First-principles data

Pd2In3 (P-3m1), Sn substituting for Pd, 8.33% Sn by hybrid DFT (HSE06) => density of states N(E) averaged over approximately E_F ± 0.4 eV 0.204 states/eV per atom
Ti₄TaC₅ (#87), neutral missing titanium atom, cell size N_atoms = 30 by hybrid DFT (HSE06) => density of states N(E) averaged over approximately E_F ± 0.4 eV 0.211 states/eV per atom
PtCo₂W (#119), neutral missing tungsten atom, cell size N_atoms = 36 by BEEF-vdW => density of states N(E) averaged over approximately E_F ± 0.4 eV 0.930 states/eV per atom, spin polarization P close to the Fermi level -38.70 %, net spin magnetic moment per cell 17.12 Bohr magnetons, maximum atom-resolved spin moment 1.327 Bohr magnetons
Sr6ZnIn (C2/m) by HISS => density of states N(E) averaged over approximately E_F ± 0.4 eV 0.706 states/eV per atom
Zn₂Rh₂Ba (#139), lanthanum dopant on a barium site, substitution level 1/5 by hybrid DFT (HSE06) => density of states N(E) averaged over approximately E_F ± 0.4 eV 0.221 states/eV per atom
Ga₄Zn₃Sr₂Si (#115), neutral missing zinc atom (5-fold site), cell size N_atoms = 30 by DFT (LDA) => density of states N(E) averaged over approximately E_F ± 0.4 eV 0.362 states/eV per atom
Pt₂Sn₂S₃Se₅ (#156), iron dopant on a platinum site (next to 6 Se), substitution level 1/6 by mTASK => density of states N(E) averaged over approximately E_F ± 0.4 eV 0.153 states/eV per atom, spin polarization P close to the Fermi level 42.10 %, net spin magnetic moment per cell 4.453 Bohr magnetons, maximum atom-resolved spin moment 3.742 Bohr magnetons
L12 Fe₃Ge, rhenium dopant on a germanium site, substitution level 1/8 by BEEF-vdW (remark: doubtful) => density of states N(E) averaged over approximately E_F ± 0.4 eV 0.894 states/eV per atom, spin polarization P close to the Fermi level -33.30 %, net spin magnetic moment per cell 50.46 Bohr magnetons, maximum atom-resolved spin moment 2.286 Bohr magnetons
Au₅Sb₃ (#25) by TM (remark: doubtful) => density of states N(E) averaged over approximately E_F ± 0.4 eV 0.348 states/eV per atom
Pd₂CaGeSi (#107), gallium dopant on a silicon site, substitution level 1/5 by hybrid DFT (HSE06) => density of states N(E) averaged over approximately E_F ± 0.4 eV 0.415 states/eV per atom
MnHf₃N (#63) by r2SCAN+rVV10 => density of states N(E) averaged over approximately E_F ± 0.4 eV 0.787 states/eV per atom
MnB2 (P6/mmm) by DFT (r2SCAN) => density of states N(E) averaged over approximately E_F ± 0.4 eV 0.137 states/eV per atom, maximum atom-resolved spin moment 2.792 Bohr magnetons [measured: ordered moment = 2.6 μB (for Mn, 77 K)]